DFT results

With revPBE, we obtain for a (111) slab of cubic potassium hexachloromolybdate(IV) in #225 (22.5 Å film) a net magnetic moment μ of 0.2 μB/atom.
Calculations on trigonal beryllium dichloride in #164 with PBE+D3(BJ) yield a computed band-gap energy of 5.8 eV.
Calculations on beta-Ga2O3 in C2/m with WC yield a computed band-gap energy of 1.9 eV. Measurements on it find a band gap of 4.9 eV (bulk).
With PBEsol, we obtain for the (110) surface of CoCuAl in I4mm (6.0 Å film) an average nearest-neighbor distance of 2.406 Å, a geometric slab thickness excluding atomic radii of 4.250 Å and a shortest interatomic contact of 2.335 Å.
With PBE, we obtain for the (100) surface of TiPdSi2 in Pmn21 (7.8 Å film) a work function φ of 4.5 eV.
Calculations on the (010) surface of InGaAlP3 in Cm (7.9 Å film) with PET-OMat-S (machine-learned potential) yield a surface energy σ of 0.7 J/m2.
With PBEsol, we obtain for tetragonal lutetium orthotantalate in #141 a me* of 0.52 m_e.
Calculations on orthorhombic tungsten diphosphide(010) (16.8 Å film) with PBE yield a density of electronic states g(E) within roughly 0.2 eV on either side of the Fermi level of 0.324 states/eV per atom.
Calculations on the (110) surface of rutile GeO2 in P42/mnm (6.3 Å film) with r2SCAN+D3(BJ)-ATM yield an EA of 5.8 eV.
Calculations on Cl substituting for F in CaCrF4 in I4/mcm (1 in 16) with LDA (remark: doubtful: it includes the strain energy of another functional's geometry) yield an energy of substitution of 2.8 eV.
With rVV10, we obtain for a (110) slab of clausthalite (lead monoselenide) (4.4 Å film) (remark: doubtful: it includes the strain energy of another functional's geometry) a surface energy σ of 0.4 J/m2.
Calculations on a neutral Al-on-As antisite in Al2AsSb in P-4m2 (32-atom cell, from the pure elements) with RPBE (remark: doubtful: it includes the strain energy of another functional's geometry) yield an E_form of 3.0 eV.
Calculations on monoclinic ordered ZrSi0.5Ge0.5 in #11 with PBE yield a cell volume per atom of 18 Å³ per atom.
Calculations on Sb substituting for Ge (site 2 of 3) in Ti4Ge3Si5 in C2 (1 in 9) with r2SCAN yield an energy of substitution of 0.7 eV.
With PBE, we obtain for cubic perovskite caesium lead fluoride an a of 4.896 Å, a ρ of 5.617 g cm⁻³, an average nearest-neighbor distance of 2.651 Å and an avg. distance from Pb to its 6 NNs of 2.448 Å. In experiments on CsPbF3 (Pm-3m), a = 4.81 Å (perovskite, high-temperature form) and the density is 6 g/cm³.
Calculations on a neutral vacancy on the S sublattice in a sheet of moly disulfide (36-atom cell) with HSE06 yield a computed widest gap in the density of states around EF of 1.652 eV and a computed energy separation between the highest filled and lowest empty states of 1.652 eV.
With PBEsol, we obtain for tetragonal SrYCoO4(100) in #107 (9.2 Å film) an average nearest-neighbor distance of 2.020 Å, a geometric slab thickness excluding atomic radii of 7.798 Å and a shortest interatomic contact of 1.835 Å.
Calculations on monoclinic ordered TaW0.5Mo0.5P2 in #8 with r2SCAN yield a density of electronic states g(E) within roughly 0.4 eV on either side of the Fermi level of 0.396 states/eV per atom.
Calculations on orthorhombic ordered Hf0.5Ti0.5ZrNbN3 in #38 with LDA (remark: doubtful: it includes the strain energy of another functional's geometry) yield a formation enthalpy of -1.9 eV atom⁻¹.
With r2SCAN, we obtain for a neutral Ge vacancy (site 2 of 5) in SnGe5Si2 in P3m1 (32-atom cell) a density of electronic states g(E) within roughly 0.4 eV on either side of the Fermi level of 0.050 states/eV per atom.
With PW91, we obtain for neutral I on the Bi site in rhombohedral AgBiAsI in #160 (28-atom cell, from the pure elements) (remark: doubtful: it includes the strain energy of another functional's geometry) an E_form of 0.5 eV.
With BLYP, we obtain for cubic aluminium arsenide(110) (8.1 Å film) an ionization potential of 5.2 eV. Experiment gives AlAs (F-43m) an ionisation energy of 6 eV.
Calculations on rhombohedral BaCP2(10-10) in #166 (9.0 Å film) with LDA yield an ionization potential of 4.7 eV.
Calculations on an isolated sheet of trigonal magnesium aluminium hydride in #164 (1 layer) with r2SCAN yield an EA of 2.8 eV.
With revTPSS, we obtain for the (010) surface of α-PbF2 in Pnma (7.7 Å film) a computed direct band gap of 4.575 eV. In the lab, bulk PbF2 (CaF2 type, Fm-3m) shows a band gap of 5.0 eV (approximate).
With r2SCAN, we obtain for tetragonal lanthanum carbide(001) in #139 (6.5 Å film) an average nearest-neighbor distance of 1.693 Å, a geometric slab thickness excluding atomic radii of 4.464 Å and a shortest interatomic contact of 1.290 Å.
Calculations on the (111) surface of diamond cubic Si in Fd-3m (12.6 Å film, hydrogen-capped) with HSE06@PBE yield a computed direct band gap of 2.451 eV. Measurements on bulk Si (diamond, Fd-3m) find a smallest direct gap of 3.4 eV (approximate).
With PBE+D3(BJ), we obtain for a neutral Ge-on-Si antisite (next to 3 C and 1 Ge) in GeSi5C5Sn in Cm (36-atom cell, from the pure elements) (remark: doubtful: it includes the strain energy of another functional's geometry) an E_form of 0.8 eV.
Calculations on rhombohedral Hf2PtNiGe2 in #160 with SevenNet-0 (machine-learned potential) yield a C44 of 29.50 GPa, a polycrystalline Poisson's ratio ν (Hill average) of 0.399, a polycrystalline longitudinal elastic wave velocity vl of 3.956 km s⁻¹, an aggregate shear-wave velocity VS of 1.623 km s⁻¹ and a ΘD (elastic) of 208.1 K.
Calculations on orthorhombic sodium metagermanate in #36 with PBEsol yield a static dielectric constant of 6.
Calculations on a neutral Te vacancy (site 4 of 5) in Zn6SeTe5 in P3m1 (36-atom cell, from the pure elements) with TPSS (remark: doubtful: it includes the strain energy of another functional's geometry) yield an E_form of 2.6 eV.
Calculations on tetragonal LaYScAlO6 in #82 with SevenNet-l3i5 (machine-learned potential) yield a cell volume per atom of 12 Å³ per atom.